At the DFT-r2SCAN level, zirconium substituting for indium in tetragonal AlInP2 (#115) shows a distance from the Zr atom to its nearest neighbour, P (charge +1) of 2.55 Å, a displacement of the Zr atom from the lattice site (charge +1) of 0.02 Å, a distance from the Zr atom to its nearest neighbour, P (charge 0) of 2.55 Å and a displacement of the Zr atom from the lattice site (charge 0) of 0.02 Å.